DFT results

According to r²SCAN, polar orthorhombic (Pca21) HfO2 with La on 6.25% of the cation sites and compensating vacancies on 1.56% of the O sites (stress-free, one quasi-random Hf30La2O63 cell, uniform polarization reversal with the polar and spacer layers swapping roles) (remark: not checked against measurements; another path to the same state is lower) has a polarization reversal barrier of 59.6 meV per formula unit.
According to HISS, a Pt dopant on a Ga site in β-Ga2O3 (Ga site with O coordination number 6 and average bond distance 2.00 Å, supercell moment 1 μB for charge 0, 0 μB for charge -1) (remark: such barriers missed their lab check, and real ones can be far lower) has a ΔEb for electron capture, q = 0 (classical, from potential energy curves along the configuration coordinate) of 0.15 eV and an Eb (Marcus), electron capture, q = 0 of 0.14 eV.
According to r²SCAN, an In atom (bonded to 5 O; to 6 O without the defect; 2.44 Å from the defect) at an O vacancy (charge 0; the missing O was bonded to 3 In and 1 Ga; nearest metals Ga at 1.6 Å, In at 1.9 Å, In at 2.4 Å, In at 2.4 Å and Ga at 3.5 Å) in amorphous In-Ga-Zn-O (In:Ga:Zn = 2:1:2) (remark: such values missed their lab check, which had only other elements; a learned potential made the glass) has a ¹¹⁵In quadrupolar coupling constant C_Q of 114 MHz and an electric field gradient asymmetry parameter of 0.64.
At the r²SCAN with semicore states level, an O atom (bonded to 1 In, 2 Ga and 1 Zn at 1.91 to 2.20 Å) in amorphous In-Ga-Zn-O (In:Ga:Zn = 1:3:2) (pristine structure from quench run 5) (remark: such values missed their lab check; a learned potential made the glass) shows a ¹⁷O C_Q of 2.46 MHz.
According to ωB97M-V//ωB97X-D3(BJ), gaseous MoCl5(NMe3)⁻ (triplet, anion of: pentachloro(trimethylamine)molybdenum) (remark: the singlet is spin-contaminated, so the true gap is probably about twice this) has an electronic energy difference (singlet minus triplet) of 0.35 eV.
According to RPBE, F interstitial migration in cubic Ni (Fm-3m) (ferromagnetic phase, highest saddle-point configuration of the 3D diffusion pathway, 6 Ni in the first shell of F) has a partial charge on fluorine from Bader analysis of -0.73 e, a F Bader volume of 7.8 Å^3, a μ(F) of 0.08 Bohr magnetons and a total magnetic moment change ΔM with respect to the pristine host of 0.1 Bohr magnetons.
At the r²SCAN+rVV10 level, the 180° polarization domain wall on the (010) plane of orthorhombic Hf0.821Ce0.179O2 (space group No. 29, Pca2_1) (opposite tetragonal pattern on the two sides, polar layers in registry, local Pbca structure, one random alloy configuration, 168-site supercell) shows a unit-cell edge a of a single domain of 5.285 Å, a lattice constant b (of a single domain) of 5.098 Å and a c-axis length of the single-domain crystal of 5.134 Å.
According to r²SCAN+rVV10, 2L MoS2 (parallel, AbA/AbA) (biaxial strain ε = +4%, site order: bottom to top, uppercase = anion) (remark: not checked against measurements) has a total energy relative to the AbA BcB configuration of 78.35 meV per unit cell and a d_int (distance between the layers' facing atomic planes) of 3.713 Å.
At the GGA-PBEsol level, polar orthorhombic (Pca21) HfO2 with Sc on 12.5% of the cation sites and F on 6.25% of the anion sites (stress-free, one quasi-random Hf28Sc4O60F4 cell, uniform polarization reversal with the polar and spacer layers swapping roles) (remark: not checked against measurements) shows a relative energy of the reversed state (initial state = 0, dopants not redistributed) of 57.5 meV per formula unit and a Ps along c (ΔP/2) of 50.4 μC/cm2.
At the r²SCAN+rVV10 level, monoclinic P21/c HfO2 co-doped with Al (6.25%) and Ta (6.25%) on the cation sublattice (epitaxially strained to the (001) plane of the polar phase at +2% biaxial strain, in its own lowest-energy orientation, single Hf28Al2Ta2O64 SQS) shows a mean BEC of Al of 3.47 e, a mean BEC of Hf of 5.12 e, a mean BEC of Ta of 6.20 e and a mean BEC of O of -2.54 e.
According to ωB97X-D3(BJ), gaseous RhF(NH2)⁺ (triplet, cation of: amidofluororhodium) (remark: a ground state's spin is unsure) has a r(Rh-F) of 1.825 Å, a r(Rh-N) of 1.827 Å and a ∠F–Rh–N of 103 deg.
According to a collision-limit estimate on ωB97M-V//PBE0-D3(BJ), the gas-phase reaction [GeEt2]2 → 2 GeEt2 (remark: not checked against measurements; unsure, as CCSD(T) disagrees) has an upper-bound log10 k(p→∞) at 200 °C, with k in s⁻¹ of 4.6, an upper-bound log10 k(p→∞) at 300 °C, with k in s⁻¹ of 7.3 and an upper-bound log10 k(p→∞) at 400 °C, with k in s⁻¹ of 9.2.
At the HSE06 level, interstitial O in As2Se3 (C2/m) shows a distance between O and its nearest neighbor As in the 0 charge state of 1.75 Å and a distance between O and its nearest neighbor As in the -2 charge state of 1.76 Å.
According to HSE06, a P dopant on an Al site in wurtzite AlN (charge +1, spin 1/2, about Cs symmetry, nucleus: Al with 4 N at 1.87 to 1.93 Å, 3.18 Å from the atom with the most spin) (remark: this charge is never the stable one; the isotropic part lacks core polarization) has a ²⁷Al Fermi contact coupling A_iso of 72.4 MHz and a ²⁷Al dipolar hyperfine coupling b (A∥ = a_iso + 2b) of 4.08 MHz.
According to r²SCAN, an O atom (bonded to 1 In, 1 Ga and 1 Zn; 2.66 Å from the defect) at interstitial H (charge -1; as H on metal; nearest metals Zn at 1.7 Å, Zn at 1.7 Å, Ga at 2.5 Å, Zn at 3.0 Å and Ga at 3.2 Å) in amorphous In-Ga-Zn-O (In:Ga:Zn = 1:1:2) (remark: such values missed their lab check; a learned potential made the glass; usually not the lowest form at this charge) has a ¹⁷O C_Q of 5.28 MHz and an electric field gradient asymmetry parameter of 0.47.
At the r²SCAN level, F_O in amorphous In-Ga-Zn-O (In:Ga:Zn = 2:1:3) (at an O site originally bonded to Ga at 1.84 Å, Zn at 2.00 Å, Ga at 2.15 Å, In at 2.18 Å) (remark: a learned potential made the glass; not checked against measurements; one site in one model) shows a reaction energy Er for occupying the vacant O site from ½F2 (charge state going from 0 to +1, electron chemical potential at the CBM, negative if downhill) of -4.80 eV and a reaction energy Er for occupying the vacant O site from ½F2 (charge state going from +2 to +1, electron chemical potential at the CBM, negative if downhill) of -4.14 eV.
At the LDA level, TiO2 in the rutile structure with Mg on 1 of the Ti sites and 1 O site left vacant in 8 formula units (Cm symmetry, lowest in energy of the configurations tested, zero-stress cell, axes as in ideal rutile (a ≤ b), single domain at constant strain and 0 K) (remark: the same calculation in r2SCAN+rVV10 missed its lab check; the cell is polar, so this may be a frozen ferroelectric's response; undoped rutile TiO2 comes out much too soft) shows a large-signal permittivity along c over ±1 MV/cm of 82.2, a field-induced polarization at 1 MV/cm along c (stiffer field polarity) of 7.15 μC/cm2, an energy-storage density W at E = 1 MV/cm (E ∥ c, stiffer polarity) of 3.46 J/cm³, a field-induced polarisation along c at 1 MV/cm, softer sense of 7.24 μC/cm2 and a c-axis energy storage density (ESD) at 1 MV/cm for the softer polarity of 3.53 J/cm³.
At the ωB97X-D3(BJ) level, gaseous AlCl3(NHMe2) (name: trichloro(dimethylamine)aluminium) shows a Hirshfeld charge of the aluminum atom of 0.39 e, a Hirshfeld (stockholder) charge of each Cl atom of -0.25 e and a Hirshfeld charge on the dimethylamine ligand of 0.35 e.
According to r²SCAN+rVV10, the exposed (110) plane of HfO2 in the polar orthorhombic Pca21 structure (polar axis c, with water at a chemical potential of -1.5 eV from a free molecule's energy at 0 K, lowest termination found) (remark: not checked against measurements) has a water coverage of 5.5 H2O per nm².
According to r²SCAN+rVV10, Hf(NEtMe)4 adsorbed on fluorinated wurtzite ZnO(10-10), with 11.9 F per nm² (coverage 0.50 × 10¹⁴ cm⁻², molecular state) (remark: not checked against measurements; the surface is metastable, as it has a lower form; a bond of the surface opens) has an energy of adsorption, negative when adsorption is favorable of -2.98 eV.
At the r²SCAN+rVV10 on r²SCAN geometries level, the Mo interstitial defect in hydrogenated amorphous silicon nitride with excess Si (SiN:H, 13 at.% H) (q = 0 e, averaged over the simulation cells) (remark: not checked against measurements; the glass is a bond-switching model; a lower path may be missing) shows a migration energy barrier to a distance of 10 Å, referenced to the lowest site of 4.20 eV.
According to RPBE + defect scattering theory, off-center N on Si's site in MoSi2 (I4/mmm) (remark: not checked against measurements; only the initial slope, as a whole at.% may add far less; may not be converged with the cell's size) has a Tr(Δρ0)/(3c) (c → 0) of 20.9 μΩ cm per at.%.
According to optB88-vdW//rev-vdW-DF2, the formation of Al(N(CH3)2)2* and F* from Al(N(CH3)2)2F* on the RuAl(100) slab terminated by Al atoms (remark: this method puts whole depositions too far uphill) has an energy change of the surface reaction, each species adsorbed on its own of 0.89 eV.
According to PBEsol on r²SCAN geometries, Ni on Zr's site at the I2 stacking fault on (0001) in Zr (P63/mmc) (remark: not checked against measurements; a lower structure may be missing) has an E_seg at the site nearest the fault plane, negative for binding of 0.027 eV and an E_seg at the most stable site near the fault, negative for binding of -0.175 eV.